Computed values

[HSE06 hybrid DFT] rhombohedral CaBi2SnO6 (R3): theoretical lowest direct bandgap = 4.41 eV, theoretical energy gap including spin-orbit interaction = 3.89 eV, density = 7.42 g/cm3, formation energy with respect to competing phases = 45 meV atom⁻¹
[HSE06 hybrid DFT] monoclinic ordered CuGaTe1.5Se0.5 (C2): theoretical lowest direct bandgap = 1.32 eV